DFT results

* hafnium disilicide in #63, Cl interstitial: r2SCAN meta-GGA (remark: not checked against measurements; a host atom left its site as it relaxed) formation energy relative to that of Cl's most stable site (extreme Hf-rich limit, where a native defect costs no energy) 3.57 eV, formation energy relative to that of Cl's most stable site (extreme Si-rich limit, where a native defect costs no energy) 2.65 eV, formation energy relative to that of Cl's most stable site (chemical potentials midway between their two extremes) 3.11 eV